PBEsol+SOC run on Ge2Si5C (Amm2) finished: density of states within about 0.4 eV of the Fermi energy = 0.110 states/eV per atom
rev-vdW-DF2 run on W4AlC (I422) finished: density of states within about 0.4 eV of the Fermi energy = 0.608 states/eV per atom
HISS run on Ti₃CuN₂ (P6₃/mmc), with the lattice vectors of Ti₃ZnN₂ finished: density of states within about 0.4 eV of the Fermi energy = 0.412 states/eV per atom
LDA run on Au₂Cu (P1̄) finished: density of states within about 0.4 eV of the Fermi energy = 0.267 states/eV per atom